DFT results

Calculations on PdAuSb<sub>4</sub> (space group P4/mmm) with HSEsol yield a calculated electronic band gap of 0.00 eV.
Calculations on the (110) surface plane of BeGeN<sub>2</sub> (space group I-42d) (7.4-Å-thick slab) with DFT-LDA yield an E<sub>vac</sub> − E<sub>CBM</sub> of 4.21 eV.
With r²SCAN-L, we obtain for Nb<sub>2</sub>VRu<sub>6</sub>Zn<sub>3</sub> (space group Immm) a N(E) within ~0.4 eV of E<sub>F</sub> of 0.812 states/eV per atom.
Calculations on a substitutional Y impurity (YTa) in bcc Ta (substitution level 1/32) with SOGGA yield an energy of substitution of 1.85 eV.
Calculations on Mn<sub>8</sub>Si (space group I4/mmm) with HSE yield a cell volume per atom of 10.4 Å³ per atom.
Calculations on RbRuCl6 (space group R-3m) with GW (G0W0@r²SCAN) yield a calculated largest energy gap near the Fermi level of 2.640 eV and a calculated energy separation between the highest filled and lowest empty states of 2.640 eV.
With HSE, we obtain for the (11-20) surface plane of Tl<sub>3</sub>OAt (space group P6<sub>3</sub>/mmc) (10.8-Å-thick slab) a calculated electronic band gap of 2.09 eV.
Calculations on the (110) surface plane of Pt<sub>5</sub>Ni<sub>4</sub> (space group I4/mmm) (17.0-Å-thick slab) with MEAM (force field) yield a surface energy γ of 2.09 J/m².
With HSE, we obtain for the (100) surface plane of BaIrPtGa<sub>2</sub> (space group P4/nmm) (6.6-Å-thick slab) a calculated electronic band gap of 0.00 eV.
Calculations on a S dopant on an O site (S<sub>O</sub>) in zircon ScVO<sub>4</sub> (substitution level 1/24) with DFT-LDA (remark: doubtful: it includes the strain energy of another functional's geometry) yield an energy of substitution of 4.36 eV.
With r²SCAN, we obtain for a Cd dopant on a Ga site (CdGa) (site 2 of 2) in hexagonal Ga<sub>2</sub>S<sub>3</sub> (space group P6<sub>1</sub>) (substitution level 1/12) an energy of substitution of 1.22 eV.
Calculations on CrRh3 (space group Pm-3m) with r²SCAN yield a N(E) within ~0.2 eV of E<sub>F</sub> of 0.934 states/eV per atom, a mean carrier speed at the Fermi energy of 5.272 10⁵ m/s, a spin polarisation in the vicinity of the Fermi level of 23.06 % and a max. atomic spin moment m<sub>s</sub> of 2.694 μB.
Calculations on the (11-20) surface plane of RuCoCu<sub>2</sub>Al<sub>6</sub> (space group P3m1) (8.2-Å-thick slab) with r²SCAN yield a WF of 4.62 eV.
Calculations on a Sn dopant on a Sb site (SnSb) in HfTiSb (space group P4/nmm) (substitution level 1/8) with TM (remark: doubtful: it includes the strain energy of another functional's geometry) yield an energy of substitution of 0.39 eV.
With rSCAN, we obtain for the (001) surface plane of RbHgBr<sub>3</sub> (space group C2/m) (10.2-Å-thick slab) a calculated electronic band gap of 3.05 eV.
With AM05, we obtain for NaYTl<sub>2</sub>Cl<sub>6</sub> (space group R-3) a calculated largest energy gap near the Fermi level of 4.243 eV and a calculated energy separation between the highest filled and lowest empty states of 4.243 eV.